DFT results

CaLu2O4 [Fd-3m], neutral Ca-on-Lu antisite, 28-atom cell / B3PW91 / computed highest occupied to lowest unoccupied eigenvalue gap 0.000 eV / net μ_spin per cell 1 μ_B / largest local spin magnetic moment μ_spin 0.133 μ_B
Sr₄HgSn₂ [R3̄m] / MS1 / computed highest occupied to lowest unoccupied eigenvalue gap 0.160 eV
LaAgSb [P6₃/mmc] / optB88-vdW / computed highest occupied to lowest unoccupied eigenvalue gap 0.000 eV
Ru₄Al₇Sb [P1̄], far pair / DFT-HSE06 / computed highest occupied to lowest unoccupied eigenvalue gap 0.000 eV
antifluorite Mg₂Si, Ni_Mg defect, 1 in 16 / DFT-HSE06 (remark: doubtful: the moment doesn't fit the electron count, so bands are partly filled on this k-mesh) / computed highest occupied to lowest unoccupied eigenvalue gap 0.000 eV / net μ_spin per cell 0.750 μ_B / largest local spin magnetic moment μ_spin 0.301 μ_B
InAl₅AsSb₅ [P3m1], Pb_Al defect (site 1 of 5), 1 in 20 / DD-r²SCANH / computed highest occupied to lowest unoccupied eigenvalue gap 0.000 eV
SrZnSb₂ [I4/mmm] / DFT-PBEsol / computed highest occupied to lowest unoccupied eigenvalue gap 0.000 eV
Sn2Ge2S3Se5 [P3m1], Al substituting for Sn (next to 6 Se), 1 in 6 / r²SCAN+D3(BJ) / computed highest occupied to lowest unoccupied eigenvalue gap 0.000 eV
Sn₂SSe₃ [P3m1], Al_Sn defect (site 1 of 4), 1 in 12 / rVV10 / computed highest occupied to lowest unoccupied eigenvalue gap 0.000 eV
In₇P₄Sb₃ [P1], neutral Vac_P defect (site 4 of 4), 28-atom cell / DFT (LDA) / computed highest occupied to lowest unoccupied eigenvalue gap 0.000 eV
Ca₄PdN₂ [Cmcm], As_N defect, 25% As / WC / computed highest occupied to lowest unoccupied eigenvalue gap 0.000 eV
Sr3Al2Ge4 [C2/m], Zn substituting for Al, 1 in 6 / DFT-PBEsol / computed highest occupied to lowest unoccupied eigenvalue gap 0.000 eV
BeCdHg₆Se₈ [P4̄2m] / DFT (LDA) / computed highest occupied to lowest unoccupied eigenvalue gap 0.000 eV
HgZn₅S₄Se₂ [P3m1], As_S defect (site 1 of 4), 1 in 16 / HSE12 / computed highest occupied to lowest unoccupied eigenvalue gap 0.000 eV
Hg4Zn2Se3Te3 [Pm], Sb substituting for Te (next to 4 Hg), 1 in 6 / DFT (LDA) / computed highest occupied to lowest unoccupied eigenvalue gap 0.000 eV
chalcopyrite CuInSe2 [I-42d], Mn substituting for Cu, 1 in 8 / DFT-PBEsol (remark: doubtful: the moment doesn't fit the electron count, so bands are partly filled on this k-mesh) / computed highest occupied to lowest unoccupied eigenvalue gap 0.000 eV
Y₂C₃N₆ [P1̄], Au_Y defect, 1 in 6 / GW (G₀W₀@r²SCAN) / computed highest occupied to lowest unoccupied eigenvalue gap 1.682 eV
V3SnO8 [P1] / SOGGA / computed highest occupied to lowest unoccupied eigenvalue gap 0.000 eV
beta-Ge₃N₄, Ni_Ge defect, 4.17% Ni / DFT-HSE06 / computed highest occupied to lowest unoccupied eigenvalue gap 0.743 eV / net μ_spin per cell 4 μ_B / largest local spin magnetic moment μ_spin 1.909 μ_B
In₂GaN₃ [R3], neutral Vac_In defect (site 1 of 2), 24-atom cell / DFT-HSE06 / computed highest occupied to lowest unoccupied eigenvalue gap 0.075 eV / net μ_spin per cell 3 μ_B / largest local spin magnetic moment μ_spin 0.550 μ_B
InGaAl₃As₅ [Cm], neutral Vac_As defect (site 2 of 5), 30-atom cell / DFT-HSE06 / computed highest occupied to lowest unoccupied eigenvalue gap 0.000 eV
In₄AlP₄Sb [Cm] / DFT-r2SCAN / computed highest occupied to lowest unoccupied eigenvalue gap 0.000 eV
Sn4Ge5Si7 [P3m1], C substituting for Si (site 5 of 7), 1 in 21 / DFT-HSE06 / computed highest occupied to lowest unoccupied eigenvalue gap 0.074 eV
CrGaB₂O₆ [R3̄], H_O defect, 1 in 24 / DFT-HSE06 / computed highest occupied to lowest unoccupied eigenvalue gap 2.165 eV / net μ_spin per cell 13 μ_B / largest local spin magnetic moment μ_spin 3.667 μ_B